Crystal; Case; Method; Remark; Result
(O2)_i in a-InGaO (In:Ga = 1:5); mean over sites beside voids; HISS; "a learned potential made the glass; not checked against measurements; only 4 of 8 sites gave a value; it may sooner change its charge at most sites; a lower hop is often missed; one hop doesn't show how mobile it is; the sites that gave a value needn't be typical"; lowest activation barrier ΔE‡ for single-step O2 migration (charge 0) 2.13 eV
Sc+Mo co-substituted HfO2 with the tetragonal P42/nmc structure (cation-site fractions: 12.5% Sc, 6.25% Mo); cell and ions relaxed to zero stress, single Hf26Sc4Mo2O64 SQS cell; DFT (LDA); "not checked against measurements; the tetragonal cell is distorted, and is tetragonal only on average"; "pseudocubic short-axis length 5.002 Å; intermediate pseudocubic lattice parameter 5.023 Å; longest cell edge in the pseudocubic setting 5.097 Å"